Computed values

- a 6-atom Ru cluster on monolayer WSe2, lowest form found, unreacted with the surface: rev-vdW-DF2 (remark: the same calculation in r2SCAN+rVV10 missed its lab check; rests on an intact structure that is metastable against reacting with the surface; its magnetic state differs between methods) fragmentation energy into adsorbed clusters of 4 and 2 atoms 4.07 eV
- 6-atom rhodium cluster adsorbed on the α-cristobalite SiO2(101) surface bearing 2.4 trimethylsiloxy and 2.4 OH groups per nm², lowest-energy isomer identified, without surface reaction: rev-vdW-DF2 (remark: the same calculation in r2SCAN+rVV10 missed its lab check; may include a change of the surface itself; an atom lies within the surface; rests on an intact structure that is metastable against reacting with the surface) fragmentation energy into adsorbed clusters of 4 and 2 atoms 3.12 eV, fragmentation energy into adsorbed clusters of 3 and 3 atoms 4.00 eV